Cd4HgSe5 in R3m, (11-20) surface, 8.6 Å film
functional: LDA
calculated direct band gap: 1.232 eV

Sr$_{5}$Ta$_{2}$Sb$_{2}$O$_{15}$ in P3m1
functional: GAM
calculated band gap: 3.14 eV

Y$_{2}$NiZn$_{7}$ in P$\bar{4}$m2, neutral zinc monovacancy (V$_{\mathrm{Zn}}$) (site 4 of 5), 30-atom cell, from the pure elements
functional: r2SCAN+rVV10
formation enthalpy: 0.93 eV

ordered In$_{0.75}$Ga$_{0.25}$Se in Pm, two-dimensional (2D) nanosheet, 1 layer
functional: HSE06@PBE
calculated band gap: 2.29 eV